| Formula | Symmetry | System | Theory | Remark | Result |
|---|---|---|---|---|---|
| rutile (TiO₂) | - | Mn incorporated on the Ti sublattice (MnTi), charge -2, spin 5/2, about D2h symmetry, nucleus: Mn with 6 O at 2.07 to 2.11 Å, part of the defect and with the most spin | HSE06 hybrid DFT | not checked against measurements | quadrupole coupling eQVzz/h of ⁵⁵Mn 16.9 MHz; field-gradient asymmetry η 0.29 |
| monoclinic ZrO₂ | P2₁/c | Mn incorporated on the Zr sublattice (MnZr), charge -2, spin 5/2, about C1 symmetry, nucleus: Mn with 7 O at 2.09 to 2.45 Å, part of the defect and with the most spin | PBEsol on HSE06 geometries | not checked against measurements | quadrupole coupling eQVzz/h of ⁵⁵Mn 16.3 MHz |